Simulation summary

Q: What does ωB97M-V/SMD//B3LYP-D4 give for the Si–C bond-breaking reaction between H2O and the organosilicate low-k model compound Si(OH)3-CH3 in the aqueous phase (direct reaction in pure water with 2 more waters included explicitly, no intermediate adduct) (remark: this method missed its lab check)?
A: The electronic energy of the reactant complex relative to the isolated reactants is -43.6 kJ/mol, the relative electronic energy of the TS (Si-O formation, Si-C cleavage, 3 H transfers) vs. separated reactants is 156.8 kJ/mol and the electronic energy of the product complex relative to the isolated reactants is -121.6 kJ/mol.

Task: estimate the ωB97M-V/SMD//B3LYP-D4 result for the aqueous cleavage of the Si-O bond of Si(OH)3-OC(O)CH3 (a cluster model of deposited SiO2) by acid hydrolysis with H3O⁺ (associative pathway, 3 additional explicit waters, etchant concentration 1 mol/L) (remark: this method missed its lab check; probably too high, as the hydronium must stay beside the bond).
Answer: electronic energy of the reactant complex relative to the isolated reactants -43.0 kJ/mol, electronic energy of the first transition state (Si-O bond formation) relative to the separated reactants -18.8 kJ/mol, electronic energy change on forming the intermediate adduct from the isolated reactants -32.1 kJ/mol, electronic energy of TS2 (Si-O bond cleavage and H transfer) relative to the separated reactants -24.3 kJ/mol and electronic energy of the product complex relative to the isolated reactants -55.4 kJ/mol

Q: What does ωB97M-V/SMD//B3LYP-D4 give for the aqueous cleavage of the Si-B bond of SiH2(OH)-BH3⁻ (a cluster model of boron-doped silicon) by acid hydrolysis with H3O⁺ (direct mechanism with no adduct intermediate, 3 additional explicit waters, etchant concentration 1 mol/L) (remark: this method missed its lab check; probably too high, as the hydronium must stay beside the bond)?
A: The electronic energy of the reactant complex relative to the isolated reactants is -48.8 kJ/mol, the H-transfer TS1 electronic energy relative to the reactant asymptote is 12.9 kJ/mol, the electronic energy of the intermediate relative to separated reactants, bond intact is -64.8 kJ/mol, the electronic energy of the second transition state relative to the separated reactants (Si-O forms and Si-B breaks) is -49.4 kJ/mol and the electronic energy of the product complex relative to the isolated reactants is -129.3 kJ/mol.

Q: What does ωB97M-V/SMD//B3LYP-D4 give for the solution-phase oxidation by HO2⁻ of the Si–Ge linkage in SiF3–Ge(SiH3)3 (a cluster mimicking SiGe, with water as solvent) (3 additional explicit water molecules, 1 M etchant, stepwise oxidation) (remark: this method missed its lab check)?
A: The electronic energy of the reactant complex relative to the isolated reactants is -33.2 kJ/mol, the electronic energy change on forming the intermediate adduct from the isolated reactants is -128.4 kJ/mol, the electronic energy of the second transition state relative to the separated reactants, Ge-O forms, Si-Ge breaks, O-O breaks and H transfer is -79.8 kJ/mol and the electronic energy of the product complex relative to the isolated reactants is -582.8 kJ/mol.

Q: What does ωB97M-V/SMD//B3LYP-D4 give for the aqueous oxidation of the Si-Sb bond of SiH2(OH)-SbH2 (a cluster model of antimony-doped silicon) by H2SO5 (one-step oxidation mechanism, with 3 additional explicit waters, etchant as a preformed complex at 1 M) (remark: this method missed its lab check)?
A: The electronic energy of the reactant complex relative to the isolated reactants is -32.4 kJ/mol, the electronic energy of the transition state relative to the separated reactants (Si-O forms, Sb-O forms, Si-Sb breaks, O-O breaks and 2 H transfers) is 26.0 kJ/mol and the electronic energy of the product complex relative to the isolated reactants is -490.7 kJ/mol.

Task: estimate the ωB97M-V/SMD//B3LYP-D4 result for the aqueous cleavage of the Si-N bond of Si(NH2)2-NH in the ring Si(NH2)2NH(SiH2NH)3 (a cluster model of silicon nitride) by acid hydrolysis with H3O⁺ (3 further explicit waters, etchant at 1 mol/L, associative path) (remark: this method missed its lab check).
Answer: electronic energy of the reactant complex relative to the isolated reactants -91.0 kJ/mol, electronic energy of the first transition state (Si-O bond formation) relative to the separated reactants -80.0 kJ/mol, first-intermediate (adduct) electronic energy relative to the free reactants -99.5 kJ/mol, electronic energy of the second transition state (hydrogen transfer) with respect to the isolated reactants -84.6 kJ/mol, electronic energy of the second intermediate (adduct) relative to the isolated reactants -102.6 kJ/mol and ΔE‡ of TS3 for 2 H transfers, measured from the separated reactants -72.9 kJ/mol

Q: What does ωB97M-V/SMD//B3LYP-D4 give for the breaking of the Zr-O bond in a cluster model of ZrO2, Zr(OH)3-OZr(OH)3, on reaction with OH⁻ in the aqueous phase (1 explicit waters beyond the reactants, c(etchant) = 1 mol/L, hydrolysis) (remark: this method missed its lab check; includes the metal's uptake of water; the metal may hold too few waters; with so few waters the separated reactants lie too high, so the etchant seems too reactive; forms with a further bridge, which can be much lower, were left out)?
A: The electronic energy of the reactant complex relative to the isolated reactants is -153.4 kJ/mol, the E_el(TS) − ΣE_el(isolated reactants) for Zr–O cleavage is -105.8 kJ/mol and the electronic energy of the product complex relative to the isolated reactants is -105.5 kJ/mol.

Task: estimate the ωB97M-V/SMD//B3LYP-D4 result for H3PO4-mediated Si–O bond scission in the SiO2 model cluster SiF3-OSiH3 in water (associative pathway, 6 additional explicit waters, etchant concentration 1 mol/L) (remark: this method missed its lab check).
Answer: electronic energy of the reactant complex relative to the isolated reactants -34.5 kJ/mol, electronic energy of the first transition state (Si-O bond formation) relative to the separated reactants -31.5 kJ/mol, first-intermediate (adduct) electronic energy relative to the free reactants -65.1 kJ/mol, E_el(TS2, Si–O forming) − E_el(separated reactants) -45.7 kJ/mol, electronic energy of the second intermediate (adduct) relative to the isolated reactants -71.4 kJ/mol and ΔE‡ of TS3 for 3 H transfers, measured from the separated reactants -44.9 kJ/mol

Q: What does ωB97M-V/SMD//B3LYP-D4 give for Si-H bond cleavage in Si(OH)-H on the edge of a 10-atom silicon cage cluster, H-capped as on a (100) surface, by aqueous NH2O⁻ (associative pathway, 3 additional explicit waters, etchant concentration 1 mol/L) (remark: this method missed its lab check)?
A: The electronic energy of the reactant complex relative to the isolated reactants is -89.1 kJ/mol, the electronic energy of the first saddle point (Si–O bond making with H transfer) relative to the separated-reactant asymptote is -52.2 kJ/mol, the electronic energy change on forming the intermediate adduct from the isolated reactants is -88.4 kJ/mol, the electronic energy of the second transition state relative to the separated reactants (Si-H breaks and 2 H transfers) is -24.0 kJ/mol and the electronic energy of the product complex relative to the isolated reactants is -133.1 kJ/mol.

Q: What does ωB97M-V/SMD//B3LYP-D4 give for hydrolytic cleavage of the gallium–oxygen bond of the Ga2O3 model compound GaCl2(H2O)-OGa(OH)2(H2O) by H3O⁺ in aqueous acid (with 3 extra water molecules treated explicitly, 1 mol L⁻¹ etchant, via hydrolysis) (remark: this method missed its lab check; includes the metal's uptake of water; the metal may hold too few waters; forms with a further bridge, which can be much lower, were left out)?
A: The electronic energy of the reactant complex relative to the isolated reactants is -106.4 kJ/mol, the E_el(TS) − ΣE_el(isolated reactants) for Ga–O cleavage is -77.0 kJ/mol and the electronic energy of the product complex relative to the isolated reactants is -95.7 kJ/mol.

Q: What does ωB97M-V/SMD//B3LYP-D4 give for the aqueous-phase reaction of OH⁻ with Si(SiH3)2(OH)-SiH3 (Si cluster model) that breaks the Si-Si bond (associative pathway, 4 additional explicit waters, etchant concentration 1 mol/L) (remark: this method missed its lab check)?
A: The electronic energy of the reactant complex relative to the isolated reactants is -81.0 kJ/mol, the electronic energy of the first saddle point (Si–O bond making with H transfer) relative to the separated-reactant asymptote is -30.0 kJ/mol, the first-intermediate (adduct) electronic energy relative to the free reactants is -67.7 kJ/mol, the ΔE‡_elec (separated reactants → TS2, Si–Si bond rupture) is -40.5 kJ/mol, the electronic energy change from the isolated reactants to the second intermediate (bond cleaved, center bearing a new group) is -65.0 kJ/mol and the ΔE_el of the H-transfer transition state TS3 vs. separated reactants is -51.2 kJ/mol.

Q: What does ωB97M-V/SMD//B3LYP-D4 give for SiGe cluster model Ge(GeH3)(SiH3)2-H undergoing Ge-H oxidation by aqueous HO2⁻ (concerted oxidation with 3 additional explicit waters, etchant concentration 1 mol L⁻¹) (remark: this method missed its lab check)?
A: The electronic energy of the reactant complex relative to the isolated reactants is -26.5 kJ/mol and the electronic energy of the product complex relative to the isolated reactants is -384.4 kJ/mol.